| formula | symmetry | functional | remark | highest polar LO phonon frequency [1/cm] | lab value |
|---|---|---|---|---|---|
| K3Nb3O12B2 | P31m | r²SCAN | - | 1408 | - |
| Cu3Na2Ge4O12 | P-1 | r2SCAN and HSE06 | - | 916 | - |
| Li12Na3CsGe4O16 | I4/m | r²SCAN | - | 831 | - |
| TiCr3GaSe8 | R3m | r2SCAN and PBEsol+U | - | 326 | - |
| NiCN2 | P63/mmc | r2SCAN and HSE06 | - | 2218 | - |
| Tm2O2S | P-3m1 | r²SCAN | - | 570 | - |
| BaTiF5 | C2/c | r2SCAN+U and HSE06 | - | 680 | - |
| CrScBi2O6 | P21/c | r2SCAN+U and HSE06 | - | 640 | - |
| Ba2PCl | R-3m | r2SCAN and r2SCAN+rVV10 | - | 263 | - |
| CoAgF6 | P-1 | r2SCAN+U+rVV10 and HSE06 | - | 725 | - |
| YMoO3 | Pnma | r2SCAN+U and HSE06 | - | 688 | - |
| boehmite (AlO2H) | Cmc21 | r2SCAN and r2SCAN+rVV10 | - | 3410 | - |
| Ag2TeSe2S | Cc | r2SCAN and r2SCAN+rVV10 | - | 336 | - |
| Cs2NaCoC6N6 | P21/c | r²SCAN | - | 2186 | - |
| Mn2Ba2Sb2O | P63/mmc | r2SCAN+rVV10 and PBEsol+U | - | 597 | - |
| cinnabar-type HgSe | P3221 | r2SCAN and r2SCAN+rVV10 | - | 231 | HgSe (zinc blende, F-43m): zone-centre LO phonon 174 cm⁻¹ (298 K, resonance Raman scattering) |
| MgZn2WN4 | I-42m | r²SCAN | - | 839 | - |
| Mo3WSe2S6 | P3m1 | r2SCAN and r2SCAN+rVV10 | - | 468 | - |
| Hf3O3N2 | Cmcm | r²SCAN | - | 780 | - |
| UPbO4 | Pbcm | r²SCAN | - | 793 | - |
| MgZnTe2 | Pmn21 | r2SCAN and r2SCAN+rVV10 | - | 294 | - |
| Ga2TeS4 | I4/m | r2SCAN and r2SCAN+rVV10 | - | 368 | - |
| Rb2PdC2 | P-3m1 | r²SCAN | - | 510 | - |
| CoC6O2N6H8 | C2/m | r2SCAN+rVV10 and HSE06 | has imaginary modes | 3367 | - |